{"formula": "a free-standing (111) film of 5 cation layers cut from polar orthorhombic (Pca21) ZrO2", "case": "polar axis c, with 1 × (OH⁻ added on the positive face and H⁺ added on the negative face) per 46 Å² cell", "xc": "PBEsol on r²SCAN+rVV10 geometries", "remark": "not checked against measurements", "E_surf (mean of both faces, relative to the crystal and free H2O at 0 K) [J m-2]": 0.93, "E_form from bulk monoclinic P21/c and free molecular H₂O at 0 K [meV per cation]": 318.3, "ΔE_bulk of the parent phase relative to the m-phase (P21/c) [meV per cation]": 52.3, "H₂O uptake energy of the bare film, normalised to the number of charge pairs placed on its faces (negative if favourable) [eV]": -2.055}
{"formula": "freestanding (100)-oriented antipolar Pbca HfO₂ thin film with a thickness of 6 cation layers", "case": "1 adsorbed HCl per face per 26 Å² surface unit cell, indices based on a 10.0 × 5.2 × 5.0 Å unit cell", "xc": "r²SCAN+rVV10", "remark": "not checked against measurements", "E_surf (mean of both faces, relative to the crystal and free HCl at 0 K) [J m-2]": 1.00, "E_form from bulk monoclinic P21/c and free molecular HCl at 0 K [meV per cation]": 296.7, "ΔE_bulk of the parent phase relative to the m-phase (P21/c) [meV per cation]": 24.0, "ΔE_ads per HCl vs. the bare slab (exothermic if negative) [eV]": -2.254}
{"formula": "unsupported 8-cation-layer Hf₀.₅Zr₀.₅O₂ (010) slab cleaved from the monoclinic P21/c phase", "case": "alternating Hf/Zr atomic layers, clean surfaces", "xc": "r²SCAN+rVV10", "remark": "not checked against measurements", "E_surf (mean of both faces) [J m-2]": 1.71, "E_rel (reference: bulk monoclinic P21/c) [meV per cation]": 354.1, "unsigned vacuum potential jump ΔV_vac between opposite faces [eV]": 0.03}